1. cesium potassium manganese oxide Cs₂K₄Mn₂O₇ (Pc, #7): PBE+U unit-cell edge length a 6.897 Å, b-axis lattice constant 9.240 Å, unit-cell parameter c 12.04 Å, lattice angle β of the conventional cell 123.9 deg
2. In₂BiSbTe₆, 2D sheet, uniaxially strained by -2% along a shortest lattice vector: HSEsol (remark: doubtful: the step to a band edge, which was taken from another method's bands, may not hold here) calculated direct gap E_g,dir 0.596 eV
3. osmium rhodium boride OsRh₃B₈ (Amm2, #38), ε_biax = -2.4% in the (001) plane: DFT-LDA maximum first-shell bond length around osmium 2.237 Å, ε_zz (z normal to the (001) plane) 1.236 %
4. Ge₂Sb₂Te₅ (GST) (Cm, #8), +3% axial strain in the [001] direction: HSE calculated direct gap E_g,dir 0.236 eV [experiment: unstrained Ge2Sb2Te5 (hexagonal, P-3m1): optical gap 0.5 eV]
5. Ge3Si2C (Imm2): GGA-PBEsol maximum first-shell bond length around silicon 2.333 Å
6. ScTaO₄ (scandium tantalate) (I4̄m2, #119): GGA-PBEsol static dielectric constant κ 30
7. calcium lead tin oxide Ca₂PbSnO₆ (I4/m, #87), at a pressure of 6 GPa: GLLB-SC m_e* 0.32 m_e
8. NiCl₂ (nickel chloride), 2D sheet: rVV10 magnetic moment per atom 0.7 μB per atom
9. W2S3Te (Imm2): r2SCAN+rVV10 (remark: doubtful: it includes the strain energy of another functional's geometry) ΔE_f -0.7 eV/atom
10. Fe-Ni-Zn-Pb compound FeNiZnPb (P4mm, #99), at the lattice parameters of FeNiHgPb: GGA-PBEsol calculated band-gap energy 0.0 eV
11. ordered Cd₀.₅Zn₀.₅O (Pmc2₁, #26), +3% axial strain in the [001] direction: GGA-PBE average volume per atom 15 Å³/atom
12. ordered Ta₀.₄Nb₀.₆N (C2/m, #12), at a pressure of 8 GPa: GGA-PBEsol average volume per atom 10 Å³/atom
13. sodium molybdenum selenide NaMoSe₃ (Pm3̄m, #221): DFT-LDA calculated band-gap energy 0.0 eV
14. In₄TeSe₂S (P3m1, #156), P3m1 ordered phase, 12% dissimilar pairs: PBE+D3(BJ) E_rel (reference: P3m1 ordering, 0% unlike pairs) -0.380 meV atom⁻¹
15. ZrSn3S8 (R-3m), -0.75% biaxial strain in the (0001) plane: r²SCAN average volume per atom 24 Å³/atom
16. SnHfSi₂O₈ (I4̄m2, #119): MACE-MPA-0 (machine-learned potential) C44 85.27 GPa